Computed values

At the r²SCAN level, Mn substituting for Ni at the (101) twin boundary in MnP-type NiSi (substituting on the most open Ni site, one solute atom per 1.01 nm²) (remark: not checked against measurements) shows a segregation energy relative to a substitutional site in bulk NiSi (negative = favorable segregation) of -0.04 eV.